First-principles data

tetragonal CuCdGe2As4 (I-4, tetragonal), +1.2% biaxial strain in the (001) plane / PET-MAD-S 1.6 (machine-learned potential) / volume per atom: 23.4 A^3/atom
rhombohedral Mg4Zn3Se5Te2 (R3m, rhombohedral) / r2SCAN / volume per atom: 21.2 A^3/atom
orthorhombic CsCa2BiO5 (Immm, orthorhombic) / HSE06 / volume per atom: 16.0 A^3/atom
hexagonal TaReGe (P-62m, hexagonal) / PBEsol / volume per atom: 15.2 A^3/atom